{"formula": "0.25 ML O(hcp)/Ru(0001)-(2×2)", "case": "F atom (bonded to Ru of the surface; one of 2 alike) of reacted XeF2 (split into Xe (on Ru) and 2 × F (on Ru)), coverage 0.99 × 10¹⁴ cm⁻²", "xc": "r²SCAN ΔSCF on r²SCAN+rVV10 geometries", "remark": "not checked against measurements; other products may be lower", "F 1s core-electron binding energy shift (ΔCEBE) relative to F bound to Xe in an isolated XeF2 molecule once the adsorbate-free substrate's work function is added [eV]": -4.13, "initial-state F 1s chemical shift referenced to Xe-bonded F in the free XeF2 molecule, after adding the surface's pre-adsorption work function [eV]": -0.98, "final-state relaxation contribution to the F 1s chemical shift from fluorine bonded to xenon in the free XeF2 molecule, vacuum-referenced by adding the adsorbate-free surface's work function [eV]": -3.15}
{"formula": "amorphous Si42C10O64 cell representing H-free SiOC with 9 at.% C", "case": "reaction Si-O + HCl → Si-Cl + H-O of one molecule with one Si-O bond, one representative site, d(Si–O) = 1.67 Å, ∠Si–O–Si = 131°, attacked Si bound to 3 O + 1 C, leaving O to 2 Si", "xc": "r²SCAN+rVV10", "remark": "this method missed its lab check on reaction energies; the glass is a bond-switching model", "ΔGr (T = 25 °C, pi = 1 bar for every gas) [eV]": 1.06, "ΔGr (T = 400 °C, pi = 1 bar for every gas) [eV]": 1.66, "ΔGr (T = 900 °C, pi = 1 bar for every gas) [eV]": 2.43}
{"formula": "Ca adatom on the Ca-terminated (001) surface of I4/mmm Al4Ca", "case": "bulk-truncated surface, most stable termination", "xc": "PBEsol", "remark": "the same calculation in r2SCAN missed its lab check on pure metals' adatoms; this ideal face wouldn't be stable in equilibrium", "Em [eV]": 0.29, "ΔEf + ΔEm for diffusive transport, stoichiometric crystal at 300 °C [eV]": 3.03}
{"formula": "vacuum-separated ZrO2 (111) slab containing 8 cation planes and constructed from the non-centrosymmetric orthorhombic structure (space group Pca2_1)", "case": "polar axis [001], F-substituted surfaces, 4 O per 46 Å² on each face exchanged for 2 F apiece", "xc": "one-shot HSE06 on r²SCAN+rVV10 orbitals and geometries", "remark": "this method missed its lab check; the k-mesh can miss a band edge", "bulk-referenced ionization potential of the positively polarized surface [eV]": 8.60, "ionization energy from the bulk VBM at the negative polar surface [eV]": 10.49}
{"formula": "initially clean Mo(110) after adsorption of 14.3 Br atoms per nm²", "case": "reaction HBr(g) → Br(surface) + 1/2 H2(g), lateral cell area of 0.84 nm²", "xc": "r²SCAN+rVV10", "remark": "this method missed its lab check; a rebuilt layer, which a real surface needn't reach", "avg. reaction energy, zero to current coverage [eV]": -1.32}
{"formula": "self-trapped holes (a peroxide at charge +2) in amorphous In-Ga-Zn oxide (In:Ga:Zn = 1:3:6)", "case": "mean over sites at the top of the valence band", "xc": "HISS", "remark": "a learned potential made the glass; not checked against measurements, and a related check on crystals missed", "charge-state transition level (+2/0) under the CBM [eV]": 2.44, "charge-state transition level (+2/0) referenced to the VBM [eV]": 1.08}
{"formula": "IrAl", "sg": "Pm-3m", "case": "N trapped at a vacancy of Ir, N next to 4 Al and 1 Ir, including the vacancy's formation, N taken from N2 gas, removed Ir referred to the pure element", "xc": "RPBE on rescaled r²SCAN geometries", "remark": "not checked against measurements; the real crystal is probably full of vacancies, unlike this ideal one", "solution energy without ZPE correction [eV]": 1.76, "solution energy with zero-point vibrational energy (ZPVE) evaluated at the r2SCAN level [eV]": 1.79}
{"formula": "bare Cu(111)", "case": "surface Cu atom (bonded to 9 Cu, and to O of the adsorbate; 0.1 Å above the adsorbate-free surface's top heavy atom; one of 2 alike) beside intact adsorbed Hf(OMe)4, coverage 1.14 per nm²", "xc": "r²SCAN+rVV10", "d_min(Cu–Cu) [angstrom]": 2.53, "maximum bond distance r_max(Cu–Cu) [angstrom]": 2.60, "Cu(surface)-O(adsorbate) bond distance [angstrom]": 2.02}
{"formula": "an isolated pair of neutral Mo and In atoms", "case": "lowest electronic state found, relative to the separate atoms", "xc": "scalar-relativistic MP2", "remark": "not checked against measurements", "potential energy of interaction with the atoms 0.9 Å apart [eV]": 357.6, "potential energy of interaction with the atoms 1 Å apart [eV]": 227.4, "potential energy of interaction with the atoms 1.1 Å apart [eV]": 149.3, "potential energy of interaction with the atoms 1.2 Å apart [eV]": 99.78, "potential energy of interaction with the atoms 1.3 Å apart [eV]": 67.49, "potential energy of interaction with the atoms 1.4 Å apart [eV]": 45.08}
{"formula": "conversion of RuF5* + SiI3* to RuF4* + SiFI3* on the Ru/Si-terminated (110) slab of RuSi in its CsCl-type phase", "xc": "r²SCAN+rVV10//rev-vdW-DF2", "remark": "this method puts whole depositions too far uphill", "ΔE of reaction with adsorbates at infinite separation [eV]": 0.65}
{"formula": "non-crystalline In–Ga–Zn oxide with [In]:[Ga]:[Zn] = 4:2:3", "case": "In atom (bonded to 5 O; 3.76 Å from the defect) at an O vacancy holding one H (charge +1; as H on metal; the missing O was bonded to 1 In, 1 Ga and 2 Zn; nearest metals Zn at 1.9 Å, Zn at 2.0 Å, Ga at 2.9 Å, Ga at 3.0 Å and In at 3.7 Å)", "xc": "r²SCAN", "remark": "not checked against measurements; a learned potential made the glass; includes a lasting rearrangement of the glass; without the cell's charged background, about 0.2 eV higher per unit of positive charge; with the core hole its sign may differ", "initial-state chemical shift of the In 1s binding energy from its mean in the defect-free film [eV]": 0.25, "initial-state In 1s core-level binding energy shift relative to the same atom in the defect-free structure [eV]": 0.13}
{"formula": "ZrO2 in the polar orthorhombic Pca2_1 structure with La replacing 3.12% and Y replacing 3.12% of the cations, charge-balanced by vacancies on 1.56% of the O sites", "case": "no applied stress, one quasirandom Zr30LaYO63 supercell, single-domain homogeneous reversal, Pbcm-mediated, O crossing from one side of the cation planes to the other", "xc": "r²SCAN", "remark": "the same calculation in r2SCAN+rVV10 missed its lab check; real films switch at far lower fields", "forward intrinsic coercive field (maximum-slope estimate from the switching path) [MV/cm]": 14.9, "intrinsic coercive field from the maximum slope of the switching path, backward [MV/cm]": 15.0}
{"formula": "a-InGaZnO4 at a low density of 5.24 g/cm³", "case": "O atom (bonded to 1 In, 2 Ga and 1 Zn at 1.88 to 2.22 Å), quenched structure 3, no defects", "xc": "r²SCAN with semicore states", "remark": "such values missed their lab check; a learned potential made the glass", "¹⁷O quadrupole coupling constant (C_Q) [MHz]": 2.25}
{"formula": "hafnia", "sg": "P2_1/c", "case": "baddeleyite form, lattice parameters a < b < c, monoclinic angle β = 100°, under (011)[-100] shear stress only", "xc": "r²SCAN", "frequency of the softest zone-centre optical mode under 15.8% shear strain (negative values denote imaginary modes) [THz]": 1.78}
{"formula": "bare TiN(100)", "case": "reaction Ru(dmbd)(CO)3 → Ru(dmbd)(CO)2* + CO* (Ru(dmbd)(CO)3 = tricarbonyl(2,3-dimethylbutadiene)ruthenium) at a full inhibitor layer of acetic acid (bound by AcOH → C2H3O2* + ½ H2; 5.6 per nm²), 1.78 nm² cell", "xc": "rev-vdW-DF2//r²SCAN+rVV10", "remark": "not checked against measurements; from a constrained structure, not a true saddle; its electronic state is in doubt", "Ea from the adsorbed state [eV]": 3.55}
{"formula": "the gas-phase dissociation BCl(NMe3) → B(NMe3) + Cl", "xc": "r²SCAN-D4//ωB97X-D3(BJ)", "remark": "not checked against measurements", "energy required to break the bond at T = 0 K [eV]": 4.78}
{"formula": "electron-attachment-induced fragmentation of gaseous Te(SH) into SH⁻ and a neutral tellurium atom", "xc": "B2GP-PLYP-D3(BJ)//ωB97X-D3(BJ)", "remark": "not checked against measurements", "thermochemical threshold at 0 K [eV]": 0.05}
{"formula": "Zn at an Ta site in a-Ta4N5", "case": "averaged over the different sites", "xc": "PBEsol on r²SCAN geometries", "remark": "not checked against measurements; a learned potential made the glass; only 2 sites gave a value; sites were chosen for an easy hop of the host's atom", "attractive interaction energy with a neighbouring Ta vacancy (negative if repulsive) [eV]": -0.28}
{"formula": "ZnEt2 adsorbed on bare hexagonal La2O3(0001)", "case": "molecular adsorption, coverage 0.83 nm⁻²", "xc": "RPBE-D3//r²SCAN+rVV10", "remark": "not checked against measurements", "adsorption energy E_ads (negative = exothermic) [eV]": -0.73}
{"formula": "V_O–Cl complex near the a-Al2O3/a-InGa3Zn2O8 interface", "case": "0.7 Å from interface 1 on the amorphous Al2O3 side", "xc": "HISS", "remark": "one site in one model; a lower structure may be missing; not checked against measurements", "energy of reaction for passivation, atoms referenced to Cl2 molecules, Fermi energy at midgap of a-InGa3Zn2O8 (negative = exothermic) [eV]": 0.21, "reaction energy of passivation by HCl with release of 1/2 H2, Fermi level at midgap of amorphous InGa3Zn2O8 (negative = exothermic) [eV]": 1.23}
{"formula": "ruthenium aluminide", "sg": "Pm-3m", "case": "[1-11] step on the (110) surface, no reconstruction, monolayer-high, from the (6 5 -1) vicinal surface with 13.4 Å wide terraces", "xc": "r²SCAN+rVV10 on rescaled PBEsol geometries", "remark": "this method missed its lab check; run without spin, though a magnetic state lies lower", "step formation energy E_step per unit cell along the step [meV]": 869, "step formation energy β per unit length [meV/Å]": 168.3}
{"formula": "an isolated pair of neutral Ag and Sb atoms", "case": "lowest electronic state found, head-on collision, by centre-of-mass energy", "xc": "scalar-relativistic PBE0", "remark": "not checked against measurements", "minimum internuclear distance at a collision energy of 1 eV [angstrom]": 2.039, "minimum internuclear distance at a collision energy of 3 eV [angstrom]": 1.926, "minimum internuclear distance at a collision energy of 10 eV [angstrom]": 1.726, "minimum internuclear distance at a collision energy of 30 eV [angstrom]": 1.497, "minimum internuclear distance at a collision energy of 100 eV [angstrom]": 1.229, "minimum internuclear distance at a collision energy of 300 eV [angstrom]": 0.977}
{"formula": "interstitial Cu at the Σ5 (210)[001] symmetric tilt grain boundary in diamond-cubic Si", "case": "most stable interstitial site, charge +1, one solute atom per 0.99 nm²", "xc": "r²SCAN", "remark": "not checked against measurements; no finite-size charge correction", "impurity segregation energy, bulk Si interstitial site as zero (negative = exothermic segregation) [eV]": -0.48}
{"formula": "α-cristobalite SiO2 (101) with silanol number αOH = 4.9 nm⁻² (single silanols)", "case": "surface O atom (bonded to Si, and to Zr of the adsorbate; 0.3 Å below the adsorbate-free surface's top heavy atom) beside the adsorbed product of the step O-Zr(NEtMe)3* + H2O → O-Zr(NEtMe)2(OH)* + HNEtMe (earlier: Zr(NEtMe)4 binds at O-H and loses NEtMe as HNEtMe), coverage 0.61 × 10¹⁴ cm⁻²", "xc": "r²SCAN+rVV10", "remark": "the product may have lower forms", "r(O-Si) [angstrom]": 1.59, "O(surface)-Zr(adsorbate) bond distance [angstrom]": 2.00}